Simulation summary

| crystal | space group | functional | remark | E_form [eV atom⁻¹] |
|---|---|---|---|---|
| Zn₂GeSiSb₃As | P1 | r2SCAN+SOC | doubtful: it includes the strain energy of another functional's geometry | -0.08 |